Simulation summary

With r²SCAN, we obtain for ordered CdS₀.₇₅Te₀.₂₅ (space group Pm) a m_e* of 0.14 m_0.
Calculations on α-SrSiO3 (space group C2/c) (-1.5% biaxial strain in the (010) plane, other dimensions held) with PBEsol yield a m_e* of 0.46 m_0.
Calculations on wurtzite manganese selenide with HSE06 (remark: not the ground state) yield a m_e* of 0.14 m_0.
With vdW-DF, we obtain for GaS (space group R-3m) (+2% biaxial strain in the (10-10) plane) a m_e* of 0.21 m_0.
Calculations on the magnesium cadmium zinc sulfide MgCd₆ZnS₈ (space group P4̄2m) (at 2 GPa) with PBEsol yield a m_e* of 0.15 m_0.
Calculations on the magnesium niobium selenide Mg₃Nb₂Se₈ (space group C2/m) with PBEsol (remark: doubtful) yield a m_e* of 1.42 m_0.
Calculations on GeGaPSe (space group P3m1) with rev-vdW-DF2 (remark: doubtful: the gap is so narrow that the bands may be inverted) yield a m_e* of 0.23 m_0.
With PBEsol, we obtain for the mercury thallium lead bromide HgTl₂PbBr₄ (space group C2/m) (-1% biaxial strain in the (100) plane) a m_e* of 0.29 m_0.
With GFN1-xTB (tight binding), we obtain for h-BN (space group P63/mmc) a m_e* of 0.71 m_0.
With HSE06, we obtain for Cs₂SiH₆ (space group Fm3̄m) (+2% uniaxial strain along [001], other dimensions held) a m_e* of 0.43 m_0.
With PBEsol, we obtain for the magnesium silver tin sulfide MgAg₂SnS₄ (space group P4̄2m) a m_e* of 0.12 m_0.
Calculations on Ga₂Se₃ (gallium(III) selenide) (space group P6₁) with PBEsol yield a m_e* of 0.12 m_0.
Calculations on Ge₂ZnO₃ (space group P2₁/m) (on the lattice of Sn2ZnO3) with LAK yield a m_e* of 0.87 m_0.
With HLE16, we obtain for BiCa₃ClBr₂ (space group P4/mmm) a m_e* of 0.64 m_0.
Calculations on C₂₀H₁₄N₂ (space group P1̄) (at 3 GPa) with LDA yield a m_e* of 2.46 m_0.
With HSE06+D3, we obtain for C₄H₂₀Al₄Cl₂P₂O₆ (space group P1̄) a m_e* of 1.49 m_0.
With r²SCAN, we obtain for RbSbSeTe (space group R3m) a m_e* of 0.17 m_0.
With PBEsol, we obtain for Ho₂CN₂O₂ (space group P3̄m1) (at 20 GPa) (remark: doubtful: the cells may be in different spin or electronic states, so their differences needn't come from the stated change) a m_e* of 8.71 m_0.
Calculations on Zn₇S₅SeTe (space group R3m) with r²SCAN yield a m_e* of 0.18 m_0.
Calculations on Cs₂PtF₆ (cesium hexafluoroplatinate(IV)) (space group Fm3̄m) with LDA yield a m_e* of 2.00 m_0.
With r²SCAN-L, we obtain for ZnMg₅STe₅ (space group P3m1) a m_e* of 0.21 m_0.
With TASK, we obtain for the silver lithium tungsten oxide AgLiWO₄ (space group I4̄) (remark: doubtful) a m_e* of 1.00 m_0.
With PBEsol, we obtain for Ga₂BP₂As (space group I4̄m2) a m_e* of 0.30 m_0.
Calculations on Ga₂In₄Se₅S (space group P3m1) (+2.4% uniaxial strain along [1-100], other dimensions held) with HSE06+D3 (remark: doubtful: a control may not isolate what it is meant to, or may not be quite as described) yield a m_e* of 0.15 m_0.